{"compound": "Ti8C5 (titanium carbide)", "space_group": "No. 166", "system": "(01-15) surface plane", "method": "r2SCAN meta-GGA", "surface energy σ [J/m^2]": 2.55}